DFT results

Compound  Case  Method  Remark  Defect-induced shift in the O 1s binding energy of the same atom [eV]  Initial-state part of the defect-induced O 1s BE shift (same atom, with vs. without the defect) [eV]  Final-state contribution to the O 1s core-level shift relative to the same atom without the defect [eV]
orthorhombic Hf0.5Zr0.5O2 between W(001) electrodes with 6.0 more O per nm²  O atom (bonded to 2 Hf at 2.06 to 2.21 Å and 2 Zr at 2.22 to 2.66 Å; 2.1 Å from the defect's centre; 4.0 Å into the orthorhombic Hf0.5Zr0.5O2 from the electrode's outer plane that the polarization points away from) at an O vacancy (3.9 Å into the orthorhombic Hf0.5Zr0.5O2 from the electrode's outer plane that the polarization points away from) in a stack  PBEsol ΔSCF on r2SCAN geometries  atoms' shifts narrowly missed their lab check; one small model of the interface; the stack has a lower, rebuilt form; includes a wider rearrangement of the stack  0.43  0.54  -0.11